Computed values

1. NaTl₂MnBr₆ in P1̄, #2: r2SCAN+U+rVV10 me* at 6° from a 1.7 m₀, electron effective mass me* at 19° to [11̄1̄] 3.8 m₀, effective electron mass at 16° to the b* axis 6.8 m₀
2. C8H9F8N4NiP in P4/nmm: r2SCAN+rVV10 electron effective mass in the ab plane 3.3 m₀, electron effective mass along the c axis 19 m₀
3. K₃Ag₃Sb₂ in R3̄m, #166: r2SCAN+rVV10 electron effective mass in the ab plane 0.20 m₀, electron effective mass along the c axis 3.3 m₀
4. La3ScAl2O9 in P-3m1: DFT-r2SCAN electron effective mass in the ab plane 0.67 m₀, electron effective mass along the c axis 0.61 m₀